First-principles data

DFT-HSE06 gives potassium barium indium arsenide (KBaInAs₂) [Ima2] an energy of formation of -0.8 eV per atom.
r2SCAN+rVV10 predicts that Hf₂TaRe intermetallic [Fm3̄m] has an energy of formation of 0.0 eV per atom.
r2SCAN+rVV10 gives CrSCl (chromium sulfide chloride) [Pmn2₁] an energy of formation of -1.2 eV per atom.
r2SCAN+rVV10 predicts that LiIn₂SbO₆ [Pmn2₁] has an energy of formation of -1.9 eV per atom.
DFT-r2SCAN gives RbPd5TlTe2 [P4/mmm] an energy of formation of -0.5 eV per atom.
DFT-r2SCAN predicts that chalcopyrite MgSnAs2 [I-42d] has an energy of formation of -0.4 eV per atom.
r2SCAN+D4 predicts that SbOCl (antimony oxychloride) [P2₁/m] has an energy of formation of -1.3 eV per atom. Measurements on SbOCl (monoclinic, P21/c) find a formation enthalpy of -380 kJ/mol (298 K).
optB86b-vdW predicts that TlBiS₂ (thallium bismuth sulfide) [P6̄m2] has an energy of formation of -0.5 eV per atom.
r2SCAN+D4 gives RhAsTe [P2₁3] an energy of formation of -0.6 eV per atom.
DFT-r2SCAN predicts that NaNbSi₂O₇·3H₂O [P1] has an energy of formation of -2.0 eV per atom.
r2SCAN+rVV10 predicts that lead bismuth arsenide (PbBiAs) [P3m1] has an energy of formation of -0.1 eV per atom.
r2SCAN+rVV10 predicts that Ag₂HgI₄ (silver tetraiodomercurate) [P4̄m2] has an energy of formation of -0.3 eV per atom.